Simulation summary

bare tungsten(110), tetrakis(dimethylamido)hafnium adsorbed on a full inhibitor layer of benzotriazole (bound by benzotriazole → C6H5N3*; 2.0 per nm²), less one molecule per cell,, surface cell area 1.48 nm²
functional: transition-state theory on optB88-vdW//r²SCAN+rVV10
remark: not checked against measurements; with estimated vibrations
Arrhenius activation energy of molecular desorption (250 °C): 1.91 eV
log10 of the rate constant of molecular desorption in s⁻¹ (150 °C): 1.0
log10 of the rate constant of molecular desorption in s⁻¹ (250 °C): 5.3
log10 of the rate constant of molecular desorption in s⁻¹ (350 °C): 8.2

monoclinic ZrO2 (space group P21/c), interstitial In, in the lowest form on its migration path
functional: r2SCAN
remark: a rival form or path lies close; not checked against measurements
lowest principal value of the elastic dipole (positive if it expands the crystal) (charge +1, Fermi level at the valence band top): 10.4 eV
middle principal value of the elastic dipole (positive if it expands the crystal) (charge +1, Fermi level at the valence band top): 20.9 eV
highest principal value of the elastic dipole (positive if it expands the crystal) (charge +1, Fermi level at the valence band top): 27.6 eV

MoCl3⁻ + NH2 channel of dissociative attachment to MoCl3(NH2) in the gas phase
functional: r²SCAN-D4//ωB97X-D3(BJ)
remark: not checked against measurements
thermochemical threshold energy at 0 K: 0.81 eV

Pb2ZrTiO6 (space group R3m, no. 160), carbon replacing lead (C_Pb), substitutional site 3a, coordination number 9 with O ligands, mean bond length at the site 2.77 Å
functional: r2SCAN
remark: this charge state isn't settled
Bader charge of the C atom (defect charge +2): 2.32 e
Bader charge of the C atom (defect charge 0): 1.14 e
Bader charge of the C atom (defect charge -3): -0.29 e
Bader charge of the C atom (defect charge -4): -0.66 e

Si dangling bond (backed by two N and one O) with added H near the interface of Si2N2O on Si(001), distance from interface 1 into the amorphous Si2N2O: 3.5 Å
functional: HISS
remark: one site in one model; a lower structure may be missing; not checked against measurements
passivation reaction energy (negative if exothermic) exchanging atoms with H2 molecules (Fermi level at mid-gap of Si): -1.90 eV

single gas-phase pair of neutral Ti and Ba atoms, lowest state found, referenced to the free atoms
functional: scalar-relativistic ωB97M-V
remark: not checked against measurements
interaction energy (0.3 Å apart): 7777.8 eV
interaction energy (0.35 Å apart): 5261.1 eV
interaction energy (0.4 Å apart): 3713.6 eV
interaction energy (0.45 Å apart): 2702.3 eV
interaction energy (0.5 Å apart): 1973.8 eV
interaction energy (0.6 Å apart): 1080.0 eV

bond scission of adsorbed CCCHO that gives CCCO* and H* on ruthenium (10-15)
functional: r²SCAN+rVV10//rev-vdW-DF2
remark: the same calculation in rev-vdW-DF2 missed its lab check
activation barrier from the adsorbed reactant: 0.62 eV

amorphous indium gallium zinc oxide with an atomic ratio of In:Ga:Zn = 2:3:1, O atom (bonded to 1 In and 2 Ga; 3.54 Å from the defect) at an O vacancy holding one H (charge +1; as H on metal; the missing O was bonded to 1 In and 2 Ga; nearest metals Ga at 2.0 Å, In at 2.0 Å, Ga at 2.4 Å, Ga at 3.5 Å and Zn at 3.5 Å)
functional: LAK on r²SCAN geometries
remark: such values missed their lab check; a learned potential made the glass
quadrupole coupling C_Q of ¹⁷O: 3.18 MHz

the reaction cyclo[CCHCHCHCH]* → CHCHCHCHC* on Al/Ni-terminated NiAl(110)
functional: rev-vdW-DF2
remark: this method missed its lab check
activation barrier from the adsorbed reactant: 1.16 eV

α-quartz SiO2 (space group P3_221, no. 154), osmium replacing silicon (Os_Si), charge +1, spin 1/2, about C2 symmetry, nucleus: Si with 4 O at 1.59 to 1.67 Å, 3.18 Å from the atom with the most spin, mean of 2 alike
functional: r²SCAN on HSE06 geometries
remark: the isotropic part lacks core polarization
isotropic ²⁹Si hyperfine coupling a: -0.72 MHz
axial ²⁹Si hyperfine coupling b (A∥ = a + 2b): -0.64 MHz

a free-standing (001) film of 6 cation layers cut from tetragonal (P42/nmc) HfO2, indexed on a 3.6 × 3.6 × 5.2 Å cell, with 2 HF taken up on each face per 25 Å² cell
functional: HSE06 on r²SCAN+rVV10 geometries
remark: not checked against measurements; it may have no barrier to the lower form; only metastable
surface energy (mean of both faces, relative to the crystal and free HF at 0 K): -0.5 J/m2
energy relative to the bulk monoclinic (P21/c) phase and free HF at 0 K: 35.0 meV per cation
energy change from the bare film (per HF taken up, negative if favorable): -1.414 eV

Si-N cleavage reaction in silicon nitride wet etching by aqueous HF2⁻ (model cluster Si(NHSiH3)2F-NHSiH3), with 3 extra explicit water molecules and 1 M etchant, via an associative route
functional: ωB97M-V/C-PCM//B3LYP-D4
remark: this method missed its lab check; the change with temperature is unreliable; ωB97M-V's Si-N barriers are far below those from measured etch rates
log10 of the Eyring rate per bond in s⁻¹ (80 °C, 1 mol/L of etchant): 4.9